Calculated properties

Experimentally, VB2 (P6/mmm) has a formation enthalpy of -203.9 kJ/mol (hexagonal). With r2SCAN, we obtain for AlB2-type VB₂ a formation energy from the elements of -0.77 eV per atom.